the aqueous oxidation of the Si-Ge bond of SiH(SiH3)2-GeH3 (a cluster model of SiGe) by H2O2 (3 further explicit waters, etchant at 1 mol/L, multistep oxidation) was studied in PBE0-D3(BJ)/SMD//B3LYP-D4 (remark: this method missed its lab check; in ωB97M-V/SMD it lies below a neighboring minimum, so is no barrier from that side), where its Gibbs energy of the first transition state relative to the separated reactants (Si-O forms and 2 H transfers, 25 °C) equals 96.1 kJ/mol.
A Cl atom (bonded to Si; accepting an H bond from N; Cl-Si 2.08 Å; one of 2 alike) of intact adsorbed SiHCl3 on amorphous Si3N4 with 4.3 NH2 and 4.3 NH per nm² (coverage 0.86 per nm²) was studied in r²SCAN+rVV10 (remark: one small patch, and a learned potential made the glass; the surface is metastable, as it has a lower form), where its hydrogen-bond length from H to its acceptor (accepted from N) equals 2.55 Å and its height above the adsorbate-free surface's top heavy atom equals 1.3 Å.
gaseous Sc(OH) (name: hydroxoscandium) was studied in ωB97M-V//ωB97X-D3(BJ) (remark: spin-contaminated), where its electronic energy of the triplet relative to the singlet equals 0.31 eV.
the gas-phase reaction Rh(allyl)(cod) → Rh(allyl) + cod (cod: 1,5-cyclooctadiene) was studied in ωB97M-V//PBE0-D3(BJ) (remark: not checked against measurements), where its bond dissociation enthalpy at 298 K equals 275.9 kJ/mol, its Gibbs energy of reaction at 298 K and 1 bar equals 217 kJ/mol, its Gibbs energy of reaction at 500 K and 1 bar equals 176 kJ/mol and its Gibbs energy of reaction at 700 K and 1 bar equals 137 kJ/mol.
an isolated pair of neutral F and Lu atoms (lowest electronic state found, head-on collision, by centre-of-mass energy) was studied in scalar-relativistic ωB97M-V (remark: not checked against measurements), where its distance of closest approach (at 1 eV) equals 1.398 Å, its distance of closest approach (at 3 eV) equals 1.361 Å, its distance of closest approach (at 10 eV) equals 1.264 Å, its distance of closest approach (at 30 eV) equals 1.106 Å, its distance of closest approach (at 100 eV) equals 0.885 Å and its distance of closest approach (at 300 eV) equals 0.688 Å.
H2O2 adsorbed on bare β-Ga2O3(010) (coverage 0.73 per nm², intact) was studied in RPBE-D3//r²SCAN+rVV10 (remark: the surface is metastable, as it has a lower form; at best metastable, as a reacted form is lower in r2SCAN+rVV10), where its adsorption energy (negative if bound) equals -1.84 eV.
Within r²SCAN+rVV10 on rev-vdW-DF2 geometries, an ordered monolayer of the alkyne C10H18 (R-C≡CH → RCC* + ½ H2, R = octyl) on clean copper (111) surface (molecular coverage 4.55 nm⁻², 1 per periodic cell) (remark: not checked against measurements) is found to have a reaction energy per molecule (from the uncoated surface and the gas, negative if favourable) of -1.52 eV and a work function of the uncoated surface of 4.94 eV.
Within optB88-vdW//rev-vdW-DF2, the reaction AlCl* + H* → Al* + HCl* on Al-terminated γ-TiAl(110) (remark: the same calculation in rev-vdW-DF2 missed its lab check) is found to have an activation barrier from the separately adsorbed reactants of 2.71 eV.
[Mg(C6H4O2)(H2O)4] dissolved in water (octahedral, singlet, ligand bound by 2 phenolic O; ligand, in any protonation state: catecholate) was studied in B3LYP-D4/C-PCM with no outer waters, where its shortest bond length from Mg to the ligand's phenolic O equals 2.010 Å, its longest bond length from Mg to the ligand's phenolic O equals 2.015 Å, its shortest bond length from Mg to water equals 2.111 Å and its longest bond length from Mg to water equals 2.155 Å.
Within ωB97X-D3(BJ), the gas-phase reaction SiCl(CH3)3 + SiH3OH → Si(CH3)3(OSiH3) + HCl (second reactant: a molecular model of a lone silanol, in its smallest model; surface modeled: silica) is found to have a Si-Cl distance (reacting bond in the first reactant) of 2.08 Å, a Si-Cl Mayer bond order (reacting bond in the first reactant) of 1.09, a Hirshfeld charge on the Si in the first reactant of 0.39 e, a H-O distance (reacting bond in the second reactant) of 0.96 Å and a H-O Mayer bond order (reacting bond in the second reactant) of 0.94.
the reaction Ti(N(CH3)2)* → Ti* + N(CH3)2* on Si-terminated C54-TiSi2(111) was studied in optB88-vdW//rev-vdW-DF2 (remark: this method puts whole depositions too far uphill), where its reaction energy (each species adsorbed separately) equals 0.50 eV.
Within rev-vdW-DF2 on r²SCAN+rVV10 geometries, the reaction Al-O + H2O → Al-OH + H-O of one molecule with one Al-O bond in a-Al2SiO5 (for cleavage of one 1.7 Å bond chosen for its low transition- and final-state energies, with attack on Al bound to 4 O and the leaving O bridging 2 Al at 126°) (remark: the same calculation in r2SCAN+rVV10 missed its lab check on reaction energies; a learned potential made the glass; other bonds change too; the search is unsure in glasses with a metal; the attacked bond doesn't fully break) is found to have a reaction energy (from the free gas and the empty glass, negative if favourable) of -1.64 eV.
a free-standing (111) slab of polar orthorhombic (Pca21) ZrO2 with 5 cation layers (polar axis along c, 2 H2O adsorbed on each surface per 46 Å² cell) was studied in r²SCAN+rVV10 (remark: not checked against measurements; it may have no barrier to the lower form; only metastable), where its mean bond length of OH bound to 2 cations (at the polarization's positive face) equals 2.16 Å, its mean Bader charge of OH bound to 2 cations (at the polarization's positive face) equals -0.69 e, its mean bond length of OH bound to 3 cations (at the polarization's positive face) equals 2.32 Å and its mean Bader charge of OH bound to 3 cations (at the polarization's positive face) equals -0.70 e.
the electron-impact fragmentation of Rh(C2H4)(CO) gas into the anion Rh(CO)⁻ and the cation C2H4⁺ was studied in PBE0-D3(BJ)//ωB97X-D3(BJ) (remark: not checked against measurements), where its thermochemical threshold energy at 0 K equals 10.51 eV.
The reaction O-SiMe3* + ZrCl4 → O-ZrCl3* + SiMe3Cl (inhibitor's displacement; following O-H* + SiMe3(NMe2) → O-SiMe3* + HNMe2; the grafted Si is bonded to one O of the surface) on α-cristobalite SiO2(101) with 4.9 Q3 silanols (single Si-OH) per nm² (1.63 nm² supercell) was studied in rev-vdW-DF2//r²SCAN+rVV10 (remark: not checked against measurements; a higher saddle may lie on the way), where its activation barrier (from the adsorbed state) equals 1.67 eV, its transition-state energy (relative to the separated reactants) equals 0.86 eV, its reverse barrier (from the adsorbed products) equals 1.47 eV and its overall barrier (largest rise from any state to a later one, desorption included) equals 1.67 eV.
Within r²SCAN ΔSCF on r²SCAN+rVV10 geometries, an F atom (bonded to W, and to Ru of the surface; F-W 1.99 Å, F-surface Ru 2.25 Å; one of 3 alike) of intact adsorbed WF6 on bare Ru(0001) surface (adsorption density 0.99 nm⁻²) (remark: not checked against measurements) is found to have a core-level F 1s binding-energy shift (relative to F bonded to W in gaseous WF6, after adding the adsorbate-free surface's work function) of -4.28 eV, an initial-state part of the F 1s shift (relative to F bonded to W in gaseous WF6, after adding the adsorbate-free surface's work function) of -1.38 eV and a final-state (screening) part of the F 1s shift (relative to F bonded to W in gaseous WF6, after adding the adsorbate-free surface's work function) of -2.90 eV.
A B atom (in B2H6; bonded to 3 H, and to Ge of the surface) of reacted B2H6 (rearranged) on bare Ge(100), with buckled dimers (p(2×2)) (coverage 0.78 per nm²) was studied in r²SCAN ΔSCF on r²SCAN+rVV10 geometries (remark: its lab check passed, but had no case like this; other products may be lower), where its core-level B 1s binding energy (from the vacuum level of the adsorbate-free surface, calibrated to one measured line) equals 193.12 eV.
An ordered monolayer of the sulfonic acid C12H26O3S (R-SO3H → RSO3* + ½ H2, R = dodecyl) on clean molybdenum (110) surface (molecular coverage 3.58 nm⁻², 1 per periodic cell) was studied in rev-vdW-DF2, where its number of gauche bonds in the tails equals 0 per cell, its mean number of bonds to the surface equals 3 per molecule and its mean bond length from the molecule's O to the surface's Mo equals 2.26 Å.
Ir(acac)(CO)2 adsorbed on Si-terminated IrSi(011) (axes b < a < c) (acac: acetylacetonate) was studied in rev-vdW-DF2, where its zero-point energy change on adsorption equals -0.04 eV, its net Bader charge on the adsorbate equals -1.32 e, its work function change on adsorption (one adsorbate per 1.57 nm²) equals -0.42 eV and its highest harmonic wavenumber of the adsorbate equals 3105 cm-1.
polar o-Hf0.5Zr0.5O2 with 6.25% of the cations replaced by Ce ((001) film, in-plane biaxial strain +2%, a single quasi-random Hf15Zr15Ce2O64 configuration) was studied in r²SCAN+rVV10, where its volume per cation site equals 34.95 Å³, its mean polar displacement of the anions from their fluorite sites equals 0.257 Å and its mean in-plane stress (positive if tensile) equals 8.1 GPa.
rock-salt MgO with 1 Sr for Mg in 16 formula units (stress-free, space group Im-3m) was studied in r²SCAN+rVV10 (remark: not checked against measurements), where its computed band gap equals 5.27 eV.
Within B3LYP-D4/C-PCM, Si–N scission by H2O (aq, H3PO4-assisted) at corner SiF-NH of cage Si4(NH)6 (Si3N4 cluster model, H at other corners) (3 additional explicit water molecules, 1 M etchant, associative mechanism) (remark: this method missed its lab check; ωB97M-V's Si-N barriers are far below those from measured etch rates) is found to have a Gibbs energy rise at 25 °C (between the two points that set ωB97M-V's barrier) of -1.8 kJ/mol.
Within scalar-relativistic Hartree-Fock, an isolated pair of neutral Ca and Cr atoms (lowest electronic state found, relative to the separate atoms) (remark: not checked against measurements) is found to have an interaction energy (0.5 Å apart) of 944.0 eV, an interaction energy (0.6 Å apart) of 545.4 eV, an interaction energy (0.7 Å apart) of 304.2 eV, an interaction energy (0.8 Å apart) of 181.0 eV, an interaction energy (0.9 Å apart) of 118.1 eV and an interaction energy (1 Å apart) of 78.64 eV.
Within r²SCAN+rVV10, the band of the bend of OH bonded to two Sr and Ti (the higher in wavenumber of 2 such; 4 modes per cell) on hydroxylated tetragonal SrTiO3(001), SrO-ended, with 3.3 OH that bridge two Sr and 3.3 lattice OH per nm² (1.2 nm² surface cell) (remark: not checked against measurements; the real surface's full reconstruction is left out) is found to have an infrared intensity (per cell, field normal to the surface) of 2.6 km/mol.